First-principles data

LDA predicts that the (100) surface of YSeF in P4/nmm (11.5 Å film) has an electron affinity of 4.1 eV.
Stillinger-Weber (force field) gives CdHg$_{2}$Zn$_{2}$Te$_{5}$ in I-4m2 (remark: without LO-TO splitting) a highest zone-center phonon frequency of 259 cm⁻¹.
PBEsol+DMFT predicts that Nb$_{2}$NiAl$_{3}$ in R-3m has a calculated band gap of 0.0 eV.
BEEF-vdW gives the Rb$_{2}$CaSn$_{2}$Se$_{4}$ (010) surface in C2/m (4.2 Å thick layer) a calculated band gap of 1.2 eV.